{"compound": "MnO₆Sr₂Ti", "space_group": "P4/mmm, No. 123", "method": "DFT (LDA)", "remark": "not the ground state; doubtful", "density of electronic states g(E) within roughly 0.2 eV on either side of the Fermi level [states/eV per atom]": 0.115, "spin polarization near the Fermi level [%]": 87.73}
{"compound": "Fe4Pt", "space_group": "R-3m", "system": "on the lattice of Fe4Co", "method": "DFT-r2SCAN", "density of electronic states g(E) within roughly 0.2 eV on either side of the Fermi level [states/eV per atom]": 0.508, "spin polarization near the Fermi level [%]": -49.32, "largest on-site spin moment [μB]": 2.823}
{"compound": "GeMnN₂", "space_group": "P3m1, No. 156", "system": "-2% biaxial strain parallel to (0001)", "method": "DFT-PBE", "remark": "not the ground state; doubtful", "density of electronic states g(E) within roughly 0.2 eV on either side of the Fermi level [states/eV per atom]": 0.483, "spin polarization near the Fermi level [%]": -50.42, "largest on-site spin moment [μB]": 2.221, "elastic strain energy [meV/atom]": 7.080, "observed": "unstrained GeMnN2 (phase not stated): ordered moment = 4.8 μB (for Mn, 4.2 K)"}
{"compound": "Ni3Zn", "space_group": "Pm-3m", "system": "on the lattice of Ni3Si", "method": "r²SCAN+rVV10", "density of electronic states g(E) within roughly 0.2 eV on either side of the Fermi level [states/eV per atom]": 0.658, "average vF [10⁵ m/s]": 3.517, "spin polarization near the Fermi level [%]": -53.54, "largest on-site spin moment [μB]": 0.475}